Simulation summary

Y2Au4InAl3 (P-4m2) by r²SCAN → mean Bader charge (Y) 1.79 e, mean Bader charge (Au) -2.17 e, mean Bader charge (In) 0.28 e, mean Bader charge (Al) 1.60 e